Computed values

Task: estimate the time-dependent LDA result for O₆RbU₂ [P4/nmm].
Answer: main peak of electron energy loss by TDDFT 25.1 eV